DFT results

P21/c-phase Hf$_{0.5}$Zr$_{0.5}$O$_{2}$ with 3.12% of the cation sites taken by Gd and 1.56% of the anion sites taken by F, relaxed lattice parameters and positions (zero stress), one Zr$_{16}$Hf$_{15}$GdO$_{63}$F SQS, no configurational averaging; r2SCAN+rVV10 (remark: not checked against measurements); smallest pseudocubic lattice constant 5.124 Å; intermediate pseudocubic lattice parameter 5.218 Å; longest pseudocubic lattice constant 5.287 Å
orthorhombic Pca2₁ Hf$_{0.5}$Zr$_{0.5}$O$_{2}$, in-plane lattice fixed to the polar phase's (111) plane at -3% biaxial strain, most stable orientation of this phase, one Hf$_{16}$Zr$_{16}$O$_{64}$ special quasirandom structure; DFT (PBEsol) (remark: not checked against measurements); smallest pseudocubic lattice constant 4.992 Å; intermediate pseudocubic lattice parameter 5.005 Å; longest pseudocubic lattice constant 5.171 Å
tetragonal (P42/nmc) HfO2 with Sr on 9.38% of the cation sites and compensating vacancies on 4.69% of the O sites, stress-free, one quasi-random Hf29Sr3O61 cell; hybrid DFT (HSE06) (remark: not checked against measurements; the tetragonal cell is distorted, and is tetragonal only on average); smallest pseudocubic lattice constant 5.120 Å; intermediate pseudocubic lattice parameter 5.132 Å; longest pseudocubic lattice constant 5.170 Å
monoclinic (P21/c) HfO2 with Mg on 3.12% of the cation sites and compensating vacancies on 1.56% of the O sites, clamped to the polar phase's (111) plane at -2% biaxial strain, in its own lowest orientation, one quasi-random Hf31MgO63 cell; DFT (r2SCAN) (remark: not checked against measurements; the monoclinic phase is strongly distorted); smallest pseudocubic lattice constant 5.031 Å; intermediate pseudocubic lattice parameter 5.151 Å; longest pseudocubic lattice constant 5.351 Å
monoclinic (P21/c) Hf0.5Zr0.5O2 with Gd on 3.12% of the cation sites, Sc on 3.12% of the cation sites and compensating vacancies on 1.56% of the O sites, stress-free, one quasi-random Hf15Zr15GdScO63 cell; hybrid DFT (HSE06) (remark: not checked against measurements); smallest pseudocubic lattice constant 5.155 Å; intermediate pseudocubic lattice parameter 5.199 Å; longest pseudocubic lattice constant 5.313 Å
P42/nmc-phase Hf$_{0.5}$Zr$_{0.5}$O$_{2}$ whose cation sites are 3.12% Ca and whose O sites are 1.56% vacant, the vacancies compensating the dopant, in-plane lattice fixed to the polar phase's (111) plane at +2% biaxial strain, most stable orientation of this phase, one Zr$_{16}$Hf$_{15}$CaO$_{63}$ special quasirandom structure; DFT (LDA) (remark: not checked against measurements; the tetragonal cell is distorted, and is tetragonal only on average); smallest pseudocubic lattice constant 5.052 Å; intermediate pseudocubic lattice parameter 5.053 Å; longest pseudocubic lattice constant 5.161 Å
monoclinic (P21/c) HfO2 with La on 12.5% of the cation sites, Ti on 6.25% of the cation sites and compensating vacancies on 3.12% of the O sites, stress-free, one quasi-random Hf26La4Ti2O62 cell; r2SCAN+rVV10 (remark: not checked against measurements); smallest pseudocubic lattice constant 5.143 Å; intermediate pseudocubic lattice parameter 5.200 Å; longest pseudocubic lattice constant 5.324 Å
t-phase (P42/nmc) Hf$_{0.5}$Zr$_{0.5}$O$_{2}$ with Al and Ti dopants on 12.5% and 6.25% of the cation sites and compensating vacancies on 3.12% of the O sublattice, relaxed lattice parameters and positions (zero stress), one Hf$_{13}$Zr$_{13}$Al$_{4}$Ti$_{2}$O$_{62}$ SQS, no configurational averaging; DFT (LDA) (remark: not checked against measurements); smallest pseudocubic lattice constant 4.979 Å; intermediate pseudocubic lattice parameter 4.993 Å; longest pseudocubic lattice constant 5.114 Å
ZrO$_{2}$ with the monoclinic P21/c structure, Y acceptors on 6.25% of the cation sublattice, O-site vacancies (1.56%) providing charge compensation, in-plane lattice fixed to the polar phase's (001) plane at -2% biaxial strain, most stable orientation of this phase, one Zr$_{30}$Y$_{2}$O$_{63}$ special quasirandom structure; r2SCAN+rVV10 (remark: not checked against measurements); smallest pseudocubic lattice constant 4.975 Å; intermediate pseudocubic lattice parameter 5.175 Å; longest pseudocubic lattice constant 5.396 Å
cerium-doped ZrO$_{2}$, antipolar orthorhombic phase (Pbca), dopant concentration 6.25% of cation sites, in-plane lattice fixed to the polar phase's (111) plane at +2% biaxial strain, most stable orientation of this phase, one Zr$_{30}$Ce$_{2}$O$_{64}$ special quasirandom structure; DFT (r2SCAN) (remark: not checked against measurements); smallest pseudocubic lattice constant 5.129 Å; intermediate pseudocubic lattice parameter 5.159 Å; longest pseudocubic lattice constant 5.331 Å
polar orthorhombic (Pca21) ZrO2, clamped to the polar phase's (001) plane at -1% biaxial strain, in its own lowest orientation; DFT (PBEsol) (remark: not checked against measurements); smallest pseudocubic lattice constant 5.000 Å; intermediate pseudocubic lattice parameter 5.105 Å; longest pseudocubic lattice constant 5.204 Å
polar orthorhombic (Pca21) HfO2 with Sr on 3.12% of the cation sites and compensating vacancies on 1.56% of the O sites, clamped to the polar phase's (111) plane at 0% biaxial strain, in its own lowest orientation, one quasi-random Hf31SrO63 cell; DFT (PBEsol) (remark: not checked against measurements); smallest pseudocubic lattice constant 5.024 Å; intermediate pseudocubic lattice parameter 5.065 Å; longest pseudocubic lattice constant 5.240 Å
antipolar orthorhombic (Pbca) HfO2 with Zr on 50% of the cation sites, with the dopants filling adjacent cation planes in turn, normal to the polar phase's a axis, unstrained Hf$_{16}$Zr$_{16}$O$_{64}$ supercell; DFT (LDA); smallest pseudocubic lattice constant 4.967 Å; intermediate pseudocubic lattice parameter 5.016 Å; longest pseudocubic lattice constant 5.195 Å
ZrO$_{2}$:La,Y (P21/c monoclinic), La on 3.12% and Y on 3.12% of cation sites, compensating vacancies on 1.56% of O sites, relaxed lattice parameters and positions (zero stress), one Zr$_{30}$LaYO$_{63}$ SQS, no configurational averaging; DFT (LDA) (remark: not checked against measurements); smallest pseudocubic lattice constant 5.106 Å; intermediate pseudocubic lattice parameter 5.203 Å; longest pseudocubic lattice constant 5.256 Å
O-deficient monoclinic Hf$_{0.5}$Zr$_{0.5}$O$_{2}$ (P21/c) with 3.12% of O sites vacant and uncompensated, in-plane lattice fixed to the polar phase's (111) plane at 0% biaxial strain, most stable orientation of this phase, one Hf$_{16}$Zr$_{16}$O$_{62}$ special quasirandom structure; DFT (PBEsol) (remark: not checked against measurements; the monoclinic phase is strongly distorted); smallest pseudocubic lattice constant 5.073 Å; intermediate pseudocubic lattice parameter 5.174 Å; longest pseudocubic lattice constant 5.369 Å
monoclinic P21/c Hf$_{0.5}$Zr$_{0.5}$O$_{2}$ doped with 6.25% Ge on the cation sites, in-plane lattice fixed to the polar phase's (111) plane at -1% biaxial strain, most stable orientation of this phase, one Hf$_{15}$Zr$_{15}$Ge$_{2}$O$_{64}$ special quasirandom structure; DFT (r2SCAN) (remark: not checked against measurements; the monoclinic phase is strongly distorted); smallest pseudocubic lattice constant 5.059 Å; intermediate pseudocubic lattice parameter 5.161 Å; longest pseudocubic lattice constant 5.387 Å
tetragonal (P42/nmc) Hf0.5Zr0.5O2 with Ti on 6.25% of the cation sites, clamped to the polar phase's (001) plane at -3% biaxial strain, in its own lowest orientation, one quasi-random Hf15Zr15Ti2O64 cell; DFT (r2SCAN) (remark: not checked against measurements; the tetragonal cell has distorted in this method); smallest pseudocubic lattice constant 4.880 Å; intermediate pseudocubic lattice parameter 5.107 Å; longest pseudocubic lattice constant 5.310 Å
Hf$_{0.5}$Zr$_{0.5}$O$_{2}$ with the monoclinic P21/c structure, Sc acceptors on 6.25% of the cation sublattice, O-site vacancies (1.56%) providing charge compensation, in-plane lattice fixed to the polar phase's (001) plane at +2% biaxial strain, most stable orientation of this phase, one Hf$_{15}$Zr$_{15}$Sc$_{2}$O$_{63}$ special quasirandom structure; DFT (PBEsol) (remark: not checked against measurements); smallest pseudocubic lattice constant 5.131 Å; intermediate pseudocubic lattice parameter 5.135 Å; longest pseudocubic lattice constant 5.338 Å
monoclinic P21/c Hf$_{0.5}$Zr$_{0.5}$O$_{2}$ doped with 6.25% Ce on the cation sites, in-plane lattice fixed to the polar phase's (111) plane at -1% biaxial strain, most stable orientation of this phase, one Hf$_{15}$Zr$_{15}$Ce$_{2}$O$_{64}$ special quasirandom structure; DFT (r2SCAN) (remark: not checked against measurements; the monoclinic phase is strongly distorted); smallest pseudocubic lattice constant 5.088 Å; intermediate pseudocubic lattice parameter 5.202 Å; longest pseudocubic lattice constant 5.406 Å
tetragonal (P42/nmc) Hf$_{0.5}$Zr$_{0.5}$O$_{2}$ doped with 6.25 at.% Si (cation basis), in-plane lattice fixed to the polar phase's (001) plane at 0% biaxial strain, most stable orientation of this phase, one Hf$_{15}$Zr$_{15}$Si$_{2}$O$_{64}$ special quasirandom structure; DFT (LDA) (remark: not checked against measurements; the tetragonal cell is distorted, and is tetragonal only on average); smallest pseudocubic lattice constant 4.979 Å; intermediate pseudocubic lattice parameter 4.998 Å; longest pseudocubic lattice constant 5.227 Å
P42/nmc-phase ZrO$_{2}$ whose cation sites are 6.25% Pb and whose O sites are 3.12% vacant, the vacancies compensating the dopant, relaxed lattice parameters and positions (zero stress), one Zr$_{30}$Pb$_{2}$O$_{62}$ SQS, no configurational averaging; hybrid DFT (HSE06) (remark: not checked against measurements; the tetragonal cell is distorted, and is tetragonal only on average); smallest pseudocubic lattice constant 5.109 Å; intermediate pseudocubic lattice parameter 5.158 Å; longest pseudocubic lattice constant 5.158 Å
O-deficient monoclinic HfO$_{2}$ (P21/c) with 3.12% of O sites vacant and uncompensated, lattice-matched to the (001) plane of the polar phase at +2% biaxial strain, in its own lowest-energy orientation, Hf$_{32}$O$_{62}$ supercell; DFT (PBEsol) (remark: not checked against measurements); smallest pseudocubic lattice constant 5.108 Å; intermediate pseudocubic lattice parameter 5.115 Å; longest pseudocubic lattice constant 5.332 Å
monoclinic (P21/c) ZrO2 with Lu on 18.8% of the cation sites and compensating vacancies on 4.69% of the O sites, stress-free, one quasi-random Zr26Lu6O61 cell; DFT (r2SCAN) (remark: not checked against measurements; the monoclinic phase is strongly distorted); smallest pseudocubic lattice constant 5.204 Å; intermediate pseudocubic lattice parameter 5.206 Å; longest pseudocubic lattice constant 5.344 Å
HfO$_{2}$ with the monoclinic P21/c structure, Ni acceptors on 9.38% of the cation sublattice, O-site vacancies (4.69%) providing charge compensation, relaxed lattice parameters and positions (zero stress), one Hf$_{29}$Ni$_{3}$O$_{61}$ SQS, no configurational averaging; DFT (PBEsol) (remark: not checked against measurements); smallest pseudocubic lattice constant 5.106 Å; intermediate pseudocubic lattice parameter 5.135 Å; longest pseudocubic lattice constant 5.278 Å